Computed values

Q: What does HSE06 give for a pair made of hafnium-site tin and hafnium-site barium in monoclinic hafnium oxide (charge -1, spin 1/2, about C1 symmetry, nucleus: Hf with 7 O at 2.02 to 2.32 Å, 2.11 Å from the atom with the most spin) (remark: the isotropic part lacks core polarization)?
A: The ¹⁷⁷Hf principal hyperfine coupling constant (smallest in magnitude) is -7.30 MHz, the ¹⁷⁷Hf HFC principal value A_ii (second largest in magnitude) is -9.73 MHz and the hafnium-177 hyperfine interaction tensor eigenvalue farthest from zero is -10.3 MHz.